DFT results

NaIBr2 [R-3m, No. 166]
functional: PET-OMat-S (machine-learned potential)
stiffness matrix element C44: 1.36 GPa
isotropic Poisson ratio (VRH): 0.394

LaZnGe [P63/mmc, No. 194]
functional: PET-OMAD-S (machine-learned potential)
stiffness matrix element C44: 48.77 GPa
isotropic Poisson ratio (VRH): 0.235
longitudinal sound speed in the polycrystalline material: 4.434 km s⁻¹
transverse sound velocity vt of the polycrystalline aggregate: 2.610 km s⁻¹
ΘD (elastic): 305.6 K

Ti2CoAg [I4/mmm, No. 139]
functional: PET-OMat-S (machine-learned potential)
stiffness matrix element C44: 60.38 GPa
isotropic Poisson ratio (VRH): 0.345
longitudinal sound speed in the polycrystalline material: 4.889 km s⁻¹
transverse sound velocity vt of the polycrystalline aggregate: 2.377 km s⁻¹
ΘD (elastic): 319.3 K

NiAgRh5 [R3m, No. 160]
functional: PET-OMat-S (machine-learned potential)
stiffness matrix element C44: 75.03 GPa
isotropic Poisson ratio (VRH): 0.290
longitudinal sound speed in the polycrystalline material: 5.380 km s⁻¹
transverse sound velocity vt of the polycrystalline aggregate: 2.925 km s⁻¹
ΘD (elastic): 401.9 K

CsHgCl3 [Pm-3m, No. 221], on the lattice of CsPbCl3
functional: DFT (LDA)
remark: doubtful: a control may not isolate what it is meant to, or may not be quite as described
stiffness matrix element C44: 8.49 GPa

Mo4GaGeC2 [P-6m2]
functional: MACE-MPA-0 (machine-learned potential)
stiffness matrix element C44: 78.58 GPa
isotropic Poisson ratio (VRH): 0.329
longitudinal sound speed in the polycrystalline material: 5.709 km s⁻¹
transverse sound velocity vt of the polycrystalline aggregate: 2.881 km s⁻¹
ΘD (elastic): 407.9 K

Hg5CdS3Se3 [P3m1]
functional: Stillinger-Weber (force field)
stiffness matrix element C44: 20.84 GPa
isotropic Poisson ratio (VRH): 0.327
longitudinal sound speed in the polycrystalline material: 3.459 km s⁻¹
transverse sound velocity vt of the polycrystalline aggregate: 1.756 km s⁻¹
ΘD (elastic): 196.5 K

IrRh6Cd [P4/mmm], on the lattice of IrRh6Zn
functional: DFT-HSE06
stiffness matrix element C44: 191.4 GPa
isotropic Poisson ratio (VRH): 0.281
longitudinal sound speed in the polycrystalline material: 6.175 km s⁻¹
transverse sound velocity vt of the polycrystalline aggregate: 3.408 km s⁻¹
ΘD (elastic): 473.9 K

FePd3Ni4 [I4/mmm, No. 139]
functional: PET-OMat-S (machine-learned potential)
stiffness matrix element C44: 106.7 GPa
isotropic Poisson ratio (VRH): 0.308
longitudinal sound speed in the polycrystalline material: 5.257 km s⁻¹
transverse sound velocity vt of the polycrystalline aggregate: 2.768 km s⁻¹
ΘD (elastic): 394.9 K

Sn2Pb3Se2Te3 [R-3m, No. 166]
functional: PET-OMat-S (machine-learned potential)
stiffness matrix element C44: 35.17 GPa
isotropic Poisson ratio (VRH): 0.289
longitudinal sound speed in the polycrystalline material: 3.122 km s⁻¹
transverse sound velocity vt of the polycrystalline aggregate: 1.702 km s⁻¹
ΘD (elastic): 177.6 K

In5GaP5As [P3m1]
functional: GFN1-xTB (tight binding)
stiffness matrix element C44: 21.13 GPa
isotropic Poisson ratio (VRH): 0.333
HV (empirical estimate): 3.750 GPa
longitudinal sound speed in the polycrystalline material: 4.615 km s⁻¹
transverse sound velocity vt of the polycrystalline aggregate: 2.309 km s⁻¹
ΘD (elastic): 260.5 K

LiTiRhGe [F-43m, No. 216]
functional: DFT (LDA)
stiffness matrix element C44: 121.0 GPa
isotropic Poisson ratio (VRH): 0.294
longitudinal sound speed in the polycrystalline material: 6.141 km s⁻¹
transverse sound velocity vt of the polycrystalline aggregate: 3.319 km s⁻¹
ΘD (elastic): 467.8 K